We ran r²SCAN on Ni$_{6}$Cu$_{2}$Sn$_{4}$BiSb [No. 1] and found that its ρ$_{calc}$ is 8.977 g/cm3, its average nearest-neighbor distance is 2.527 angstrom, its unit cell dimension a is 6.333 angstrom, its unit-cell parameter b is 6.539 angstrom, its c-axis lattice parameter is 6.545 angstrom and its average distance from the Cu site to its first coordination shell is 2.731 angstrom.
When Cd$_{3}$Hg$_{2}$ZnTe$_{6}$ [No. 156] is calculated with TASK, the calculated E$_{g}$ is 0.96 eV.
We ran GW (G0W0@r2SCAN) on Al$_{2}$CF$_{2}$ [No. 166] and found that its calculated E$_{g}$ is 3.11 eV.
We ran r²SCAN on TiW$_{2}$Al$_{6}$ [No. 21] and found that its calculated E$_{g}$ is 0.00 eV.
When TaB$_{3}$ [No. 166] is calculated with LDA (remark: doubtful: it includes the strain energy of another functional's geometry), the E$_{form}$ is -0.56 eV/atom.
We ran HLE17 on Ag$_{3}$SO$_{4}$F [No. 215] and found that its directionally averaged hole effective mass (harmonic mean) is 1.534 m₀.
We ran r²SCAN on Sn$_{7}$SSe$_{4}$Te$_{2}$ [No. 166] and found that its average volume per atom is 28.2 Å³ per atom.
We ran MACE-MPA-0 (machine-learned potential) on ordered CuS$_{0.5}$Te$_{0.5}$ [No. 122] (remark: without LO-TO splitting) and found that its highest phonon wavenumber at q = 0 (without LO–TO splitting) is 279 1/cm.
When Sc5Bi4S [I4/mmm] is calculated with r²SCAN, the second-order elastic constant C$_{33}$ is 146.1 GPa, the second-order elastic constant C$_{44}$ is 29.85 GPa, the ν$_{VRH}$ is 0.252, the longitudinal acoustic velocity (polycrystalline average) is 4.076 km/s, the polycrystalline shear wave velocity is 2.346 km/s and the θ$_{D}$^el is 264.0 K.
We ran MS-PBEl on Mn$_{2}$PdAl$_{3}$ [No. 123] (without spin polarization) (remark: doubtful: it includes the strain energy of another functional's geometry) and found that its total energy relative to the ferromagnetically initialized calculation is 544.7 meV per Mn atom.
When HfMoCN [P3m1] is calculated with RPA@r2SCAN, the E$_{form}$ is -0.44 eV/atom.
When HfZnMn [No. 107] is calculated with r²SCAN (remark: doubtful: it relaxed to a cell whose proportions differ from the given one's by over 8%), the magnetic moment per atom is 0.00 μB per atom.
We ran PBEsol on UV2 [Fd-3m] (+1.5% uniaxial strain along [001]) and found that its average DOS within approximately ±0.2 eV of the Fermi level is 1.953 states/eV per atom, its total energy per atom referenced to zero strain is 1.759 meV per atom and its axial stress under uniaxial loading (tensile positive) is 2.419 GPa.
We ran rev-vdW-DF2 on WSn$_{2}$Se$_{6}$ [No. 187] and found that its E$_{form}$ is -0.14 eV/atom.
When Ru$_{2}$Hf$_{2}$C$_{3}$ [No. 12] (ε_[001] = +2.25%, uniaxial) is calculated with PBEsol, the average volume per atom is 12.4 Å³ per atom.
We ran HSE06 on HfPdAuAl [No. 216] and found that its second-order elastic constant C$_{44}$ is 24.12 GPa, its ν$_{VRH}$ is 0.447, its longitudinal acoustic velocity (polycrystalline average) is 3.852 km/s, its polycrystalline shear wave velocity is 1.197 km/s and its θ$_{D}$^el is 157.7 K.